| formula | space group | case | method | remark | optical absorption edge taken at α = 1 μm⁻¹ [eV] |
|---|---|---|---|---|---|
| lithium manganese vanadium oxide LiMnVO4 | Cmcm, no. 63 | gap: HSE06, wavelength: 589, thickness: 500 | r²SCAN+U with independent particles and HSE06's gap, where absorption reaches 1 per μm | by direct transitions alone, 0.09 eV above the indirect gap | 3.62 |
| potassium zinc arsenide KZnAs | P6_3/mmc, no. 194 | gap: HSE06, wavelength: 800, thickness: 500 | r²SCAN+rVV10 with independent particles and HSE06's gap, where absorption reaches 1 per μm | - | 1.26 |
| C8H6O4S2 | P-1, no. 2 | gap: HSE06, wavelength: 589, thickness: 500 | r²SCAN+D4 with independent particles and HSE06's gap, where absorption reaches 1 per μm | - | 2.59 |
| thulium silver telluride TmAgTe2 | P3m1, no. 156 | gap: HSE06, wavelength: 589, thickness: 500 | PBE with independent particles and HSE06's gap, where absorption reaches 1 per μm | by direct transitions alone, 0.87 eV above the indirect gap | 2.60 |
| Pd3SeS3Cl2 | Cm, no. 8 | gap: HSE06, wavelength: 2000, thickness: 500 | r²SCAN+rVV10 with independent particles and HSE06's gap, where absorption reaches 1 per μm | by direct transitions alone, 0.58 eV above the indirect gap | 1.85 |
| lanthanum selenide La2Se3 | P-3m1, no. 164 | gap: HSE06, wavelength: 589, thickness: 500 | r²SCAN with independent particles and HSE06's gap, where absorption reaches 1 per μm | by direct transitions alone, 0.15 eV above the indirect gap | 2.68 |
| GaSiBr3 | P2_1/m, no. 11 | gap: HSE06, wavelength: 589, thickness: 500 | r²SCAN+rVV10 with independent particles and HSE06's gap, where absorption reaches 1 per μm | - | 2.16 |
| CoSbS | P2_13, no. 198 | gap: own, wavelength: 589, thickness: 500 | r²SCAN with independent particles and r²SCAN's gap, where absorption reaches 1 per μm | by direct transitions alone, 0.20 eV above the indirect gap | 1.01 |
| NaCa4As3 | P1 | gap: HSE06, wavelength: 589, thickness: 500 | r²SCAN with independent particles and HSE06's gap, where absorption reaches 1 per μm | - | 1.43 |
| KScSe2 | R-3m | gap: HSE06, wavelength: 589, thickness: 500 | r²SCAN+rVV10 with independent particles and HSE06's gap, where absorption reaches 1 per μm | by direct transitions alone, 0.82 eV above the indirect gap | 3.10 |
| sodium rhenium oxide NaReO4 | I4_1/a, no. 88 | gap: G0W0, wavelength: 589, thickness: 500 | r²SCAN with independent particles and G0W0's gap, where absorption reaches 1 per μm | - | 6.69 |
| SnI2F2 | Cmce, no. 64 | gap: HSE06, wavelength: 589, thickness: 500 | r²SCAN+rVV10 with independent particles and HSE06's gap, where absorption reaches 1 per μm | by direct transitions alone, 0.06 eV above the indirect gap | 1.37 |